Calculated properties

Compound	Space group	System	Method	Remark	Result
Si-Si bond of the silicon cluster model SiH3-SiH3 undergoing oxidation by HO2⁻ in aqueous solution	-	microsolvated by 6 additional H2O, c(etchant) = 1 mol/L, oxidation in multiple steps	ωB97M-V/C-PCM//B3LYP-D4	this method missed its lab check; the change with temperature is unreliable	log₁₀(k_TST/s⁻¹) per bond (80 °C, [etchant] = 1 M) 2.7
CaF2 (111) surface	-	reaction Ca* + F* + HI(g) → CaI* + HF(g) at a top Ca atom (originally bonded to 7 F), in-plane supercell area: 1.52 nm2	HSE06-D3(BJ)//r²SCAN+rVV10	not checked against measurements	reaction energy ΔE for taking up the ligand -0.46 eV
one rhodium atom adsorbed on a 1T-phase PtS2 monolayer	-	-	transition-state theory on PBEsol with r²SCAN+rVV10's prefactor	the same calculation in r2SCAN+rVV10 missed its lab check on barriers	hopping rate per path in the easiest direction at 25 °C 5.9e+06 s⁻¹; hopping rate per path in the easiest direction at 100 °C 9.1e+07 s⁻¹; hopping rate per path in the easiest direction at 250 °C 2.1e+09 s⁻¹; hopping rate per path in the easiest direction at 400 °C 1.2e+10 s⁻¹
Nb4N3	#139	boron trapped by the niobium vacancy, lowest-energy Nb site, B coordinated by 5 Nb	RPBE on rescaled r²SCAN geometries	not checked against measurements; a site further from the vacancy may bind it more	binding energy E_b between the vacancy and the B interstitial (zero-point vibrations omitted, positive if binding is favourable) -0.07 eV; trapping energy of interstitial boron at the vacancy (positive if trapping is favourable, including r2SCAN zero-point energy) -0.05 eV
ordered Mg0.25Zn0.75Se	#215	substitutional Sn impurity at the Mg site (SnMg), ordered alloy, chemical potentials referenced to the elemental phases	rev-vdW-DF2 with HSE06 band edges	not checked against measurements	formation energy with the Fermi level at midgap 2.74 eV; most stable charge state with the Fermi level at midgap 1 e
amorphous In-Ga-Zn oxide (In:Ga:Zn = 1:3:6)	-	20 O atoms (those within 4 Å of the defect) at an O vacancy with one H 4.0 Å away (charge -1; as H on metal; the missing O was bonded to 2 Ga and 2 Zn; the metals nearest to the vacant site are Ga at 1.3 Å, Zn at 1.8 Å, Zn at 2.0 Å, Zn at 3.1 Å and Ga at 3.6 Å)	r2SCAN meta-GGA	not checked against measurements; a learned potential made the glass; metals trap two of the electrons, and in HSE06 such forms are almost never as stable as charge +1; includes a lasting rearrangement of the glass; without the cell's charged background, about 0.2 eV higher per unit of positive charge	average initial-state O 1s core-level binding energy shift relative to the same atoms in the defect-free structure -0.07 eV
(101) face of alpha-cristobalite (SiO2) bearing 4.9 NH2 groups per square nanometer	-	O atom (bonded to N and Si of the surface) of reacted atomic O (turned into H2NO (with NH2 from the slab, on Si)), 0.61 nm⁻² coverage	r²SCAN ΔSCF on r²SCAN+rVV10 geometries	not checked against measurements; one of several forms of this termination; the surface is metastable, as it has a lower form; other products may be lower	oxygen 1s core-electron binding energy shift (ΔCEBE) from O bonded to 2 H in gaseous H2O -2.77 eV; initial-state contribution to the O 1s core-level shift relative to O bonded to 2 H in gas-phase H2O -0.29 eV; final-state term of ΔBE(O 1s) vs. gas-phase H2O (reference O bonded to 2 H) -2.48 eV
β-Si3N4	#176	substitutional C impurity at the N site paired with a Si-on-N antisite (CN–SiN), charge -1, spin 1/2, on the N site with 3 Si at a mean 1.73 Å and the N site with 3 Si at a mean 1.73 Å, about C1 symmetry, nucleus: Si with 4 N at 1.69 to 1.73 Å, 2.99 Å from the atom with the most spin	r²SCAN on HSE06 geometries	this charge is never the stable one	Voronoi spin population of the atom 0.012 electrons
NH/TiN(111) (1 ML, bulk-continuation N sites)	-	C atom (in C6H18N3Ti; bonded to 3 H and C; one of 2 alike) of the adsorbed product of the step N-Ti(NEtMe)3* + NH3 → N-Ti(NH2)(NEtMe)2* + HNEtMe (earlier: Ti(NEtMe)4 binds at N-H and loses NEtMe as HNEtMe), 1.08 nm⁻² coverage	r²SCAN on r²SCAN+rVV10 geometries	an idealized termination; the product may have lower forms	ground-state Bader charge of C 0.02 e; max–min spread in initial-state C 1s chemical shifts among like atoms 0.12 eV
CO2 adsorbed at the fluorinated (10-10) face of wurtzite ZnO, 11.9 F per square nanometre	-	molecular adsorption, coverage 0.75 nm⁻²	r²SCAN+rVV10	the surface is metastable, as it has a lower form	closest nonbonded contact between adsorbate O and surface Zn 2.60 angstrom; maximum adsorption-induced C–O bond length change 0.009 angstrom
gaseous As(NEtMe)2(OH)⁻	-	doublet, anion of: bis(ethylmethylamino)(hydroxy)arsine	ωB97X-D3(BJ)	the ion is at best metastable	zero-point energy 6.324 eV
rutile TiO2 with 1 Ti replaced by Be and 2 by Sb in a supercell of 16 formula units	-	minimum-energy configuration among those examined, no residual stress, sp. gr. P1, rutile parent-cell axes (a ≤ b)	DFT-LDA	the same calculation in PBEsol on the r2SCAN+rVV10 structure missed its lab check; the rutile cell is partly reconstructed; the rutile cell can't hold a distortion that may lower it	optical dielectric constant along the a axis 6.33; optical dielectric constant along the b axis 6.32; electronic (ion-clamped) permittivity along c 7.44
wurtzite GaN	P63mc	As on N's site next to Mn on Ga's site, charge +1, spin 3/2, about Cs symmetry, nucleus: Ga with 4 N at 1.91 to 1.97 Å, 2.84 Å from the atom with the most spin, mean of 2 alike	PBEsol on HSE06 geometries	the isotropic part lacks core polarization	isotropic hf interaction constant a of ⁶⁹Ga 16.6 MHz; dipolar hyperfine coupling T(⁶⁹Ga) (A∥ = A_iso + 2T) 1.26 MHz
surface step Zn(C2H5)(acac)* → Zn(C2H5)* + acac* on the Co(0001) surface	-	acac: acetylacetonate	harmonic transition-state theory on RPBE//rev-vdW-DF2	a bond is so stretched that an adsorbate may be little more than its pieces; the path may not begin at the reactant's pose; no saddle, as the path falls straight to the products; the reactant is unbound in this method, so this means little	log10(k_f/s⁻¹) at 200 °C 12.2; log10(k_f/s⁻¹) at 300 °C 12.2; log10(k_f/s⁻¹) at 400 °C 12.2
rock salt GaN with Sr on 4.17% of the cation sites and Zr on 4.17% of the cation sites	-	stress-free, one quasi-random Ga44Sr2Zr2N48 cell	HSE06 on r²SCAN+rVV10 geometries	this method missed its lab check	calculated energy gap (counting any defect levels) 1.81 eV
Li_Ti substitutional defect in amorphous TiB2	-	mean of the per-site values	r2SCAN meta-GGA	a learned potential made the glass	Q_B(Li) 0.85 e; volume assigned to lithium by Bader partitioning of the charge density 2.9 Å^3; m_Li 0 Bohr magnetons; NN distance around Li 2.24 angstrom